DFT results

compound & case & theory & remark & result \\
\hline
stepped 4H-SiC(000$\bar{1}$) surface with bilayer steps, H-terminated except at the reaction site & reaction SiCl2(g) → SiCl2* (addition to dangling bonds; the Si atom bridges the two sites) at an atom of a step's edge and the lower terrace's nearest (bare Si and bare C), slab model with a 2.62 nm² lateral cell & rev-vdW-DF2//r2SCAN+rVV10 & not checked against measurements; one of the step's bonds has already formed & adsorption energy before reaction (negative if bound) -1.46 eV \\
H-covered Si(001)-2×1 with rebonded SB steps & reaction AsH3(g) + H* → AsH2* + H2(g) (exchange with a surface group; the two bonds swap partners) at a surface Si atom that is rebonded to a step, 4.73 nm² cell & ωB97M-V//r2SCAN+rVV10 & not checked against measurements & adsorption energy before reaction (negative if bound) -0.33 eV; reaction energy from separated reactants to separated products -0.34 eV; energy change from separated reactants to products still adsorbed on the surface -0.42 eV; ΔE$_{des}$ of the gaseous product 0.07 eV \\
amorphous InGaZnO$_4$ surface with 6.9 OH groups per square nanometer & reaction O-InMe(dmp)* + H2O → O-In(OH)(dmp)* + CH4 (co-reactant's ligand exchange; following O-H* + InMe2(dmp) → O-InMe(dmp)* + CH4; the grafted In is bonded to two O of the surface; dmp = 3-dimethylaminopropyl), simulation box cross-sectional area: 1.16 nm2 & r2SCAN+rVV10 & not checked against measurements; one patch of a glass that a learned potential made & reactant adsorption energy (negative if bound) -0.95 eV; reaction energy from separated reactants to separated products -0.72 eV; reaction energy from separated reactants to separated products at the most favorable site found -1.31 eV; relative energy of the adsorbed product state before desorption (separated reactants = 0) -0.89 eV; energy required to desorb the gaseous product 0.17 eV \\
hydroxylated β-Ga2O3(010), with 5.8 terminal OH and 5.8 bridging OH per nm² & reaction O-H* + SnI4 → O-SnI3* + HI (first ligand exchange), 1.37 nm² cell & HSE06-D3(BJ)//r2SCAN+rVV10 & not checked against measurements & adsorption energy before reaction (negative if bound) -1.67 eV; reaction energy from separated reactants to separated products -0.25 eV; reaction energy at the most stable site found, from separated reactants to separated products -0.68 eV; energy change from separated reactants to products still adsorbed on the surface -0.86 eV; ΔE$_{des}$ of the gaseous product 0.61 eV \\
α-cristobalite SiO2(101) with 4.9 single silanols per nm² & etch step (*O)3SnF + HF(g) → (*O)2SnF2···*OH (HF adding across the Sn-O back bond; Sn in place of the reacting Si atom), 1.63 nm² cell & HSE06-D3(BJ)//r2SCAN+rVV10 with a ωB97M-V cluster correction & not checked against measurements; a lower adsorbed state, with the proton already passed, may exist & reactant adsorption energy (negative if bound) -0.49 eV \\
clean Si(001)-(2×1) with a subsurface Sb atom under the reaction site & reaction BH3(g) → BH2* + H* (dissociative adsorption) at the two atoms of one dimer (bare Si and bare Si), slab model with a 2.36 nm² lateral cell & HSE06-D3(BJ)//r2SCAN+rVV10 & not checked against measurements; its electronic state is in doubt & adsorption energy before reaction (negative if bound) -2.02 eV; overall reaction energy, from the separated reactants to the product -1.93 eV \\
Si$_{0.5}$Ge$_{0.5}$(100)-2×1 capped with one Cl per dimer atom & etch step (*Ge)(*Si)SiCl2 + Cl(g) → (*Si)SiCl3 + *Ge• (Cl• breaking the Si-Ge back bond, from the Si side; once the site has reacted with 1 Cl2), periodic surface cell, 1.22 nm² in area & HSE06-D3(BJ)//r2SCAN+rVV10 & not checked against measurements; includes the strain of a crowded layer; one random arrangement of the alloy; without the halogen atom's spin-orbit coupling & adsorption energy before reaction (negative if bound) -0.28 eV \\
Ge(100)-(2×1), with one OH and one H on each dimer, and every OH on the same side of the row & reaction O-H* + Hf(NMe2)4 → O-Hf(NMe2)3* + HNMe2 (first ligand exchange), 1.28 nm² cell & HSE06-D3(BJ)//r2SCAN+rVV10 & not checked against measurements & adsorption energy before reaction (negative if bound) -1.32 eV; reaction energy from separated reactants to separated products -1.59 eV; energy change from separated reactants to products still adsorbed on the surface -2.71 eV; ΔE$_{des}$ of the gaseous product 1.12 eV \\
β-Si$_3$N$_4$(0001) terminated with 6.0 NH$_2$ and 6.0 NH groups per nm² & reaction N-SiH2(NEt2)* + H → N-SiH2(NEtCHMe)* + H2 (hydrogen abstraction by a radical; following N-H* + SiH2(NEt2)2 → N-SiH2(NEt2)* + HNEt2; the grafted Si is bonded to one NH of the surface), slab model with a 1.50 nm² lateral cell & rev-vdW-DF2//r2SCAN+rVV10 & not checked against measurements & adsorption energy before reaction (negative if bound) -0.16 eV; reaction energy from separated reactants to separated products -0.75 eV; energy change from separated reactants to products still adsorbed on the surface -0.79 eV; ΔE$_{des}$ of the gaseous product 0.05 eV \\
clean α-MoO$_3$(010) surface & ligand transfer O* + TiF4 → O-TiF3* + F*, which hands F to a top Mo atom (originally bonded to 6 O), periodic surface cell, 1.29 nm² in area & ωB97M-V//r2SCAN+rVV10 & not checked against measurements; the slab may be too thin & adsorption energy before reaction (negative if bound) -0.47 eV; reaction energy ΔE$_r$ from the isolated reactants to the product 0.65 eV \\
OH-terminated α-Al$_2$O$_3$(0001) with a bridging-OH coverage of 15.3 per nm² & reaction O-H* + Si(OEt)4 → O-Si(OEt)3* + EtOH (first ligand exchange), slab model with a 1.37 nm² lateral cell & HSE06-D3(BJ)//r2SCAN+rVV10 & not checked against measurements & adsorption energy before reaction (negative if bound) -1.17 eV; reaction energy from separated reactants to separated products -0.85 eV; reaction energy at the most stable site found, from separated reactants to separated products -1.02 eV; energy change from separated reactants to products still adsorbed on the surface -1.69 eV; ΔE$_{des}$ of the gaseous product 0.84 eV \\
clean Si(001)-(2×1) with a subsurface P atom under the reaction site & reaction AsH3(g) → AsH2* + H* (dissociative adsorption) at the two atoms of one dimer (bare Si and bare Si), slab model with a 2.36 nm² lateral cell & HSE06-D3(BJ)//r2SCAN+rVV10 & not checked against measurements; its electronic state is in doubt; the adsorbed state is at another site & adsorption energy before reaction (negative if bound) -1.20 eV \\
H-covered GaN(0001)-2×2 with N adatoms & reaction SiH4(g) + H* → SiH3* + H2(g) (exchange with a surface group; the molecule's Si atom gives one of its own H atoms to the leaving group, and takes the surface's) at a surface N adatom, 1.05 nm² cell & ωB97M-V//r2SCAN+rVV10 & not checked against measurements & adsorption energy before reaction (negative if bound) -0.29 eV; reaction energy from separated reactants to separated products -0.51 eV \\
Ge(001)-(2×1):Cl & reaction H2(g) + Cl* → H* + HCl(g) (exchange with a surface group; the two bonds swap partners) at a surface Sn atom next to Ge, slab model with a 2.56 nm² lateral cell & HSE06-D3(BJ)//r2SCAN+rVV10 & not checked against measurements & adsorption energy before reaction (negative if bound) -0.06 eV; reaction energy from separated reactants to separated products 0.67 eV; energy change from separated reactants to products still adsorbed on the surface 0.45 eV; ΔE$_{des}$ of the gaseous product 0.22 eV \\